{"compound": "YCl3", "system": "sheet, on the lattice of InCl3", "method": "GGA-PBEsol", "electron affinity [eV]": 3.7}
{"compound": "InGaSe2", "system": "sheet", "method": "LDA", "electron affinity [eV]": 4.3}